Calculated properties

baddeleyite-type hafnia, Er-for-Hf substitution, charge state -1 by PBEsol -> d(Er–O) for the 2 closest O atoms 2.14 angstrom, spring constant along the Er–O axis for each of the 2 nearest O atoms 6.4 eV/Å², Er–O distance (3rd nearest O atom) 2.21 angstrom, k$_{stretch}$(Er–O) for the 3rd nearest O 4.8 eV/Å², distance between Er and its 4th closest O neighbour 2.24 angstrom, spring constant along the line from erbium to the 4th closest oxygen atom 3.3 eV/Å²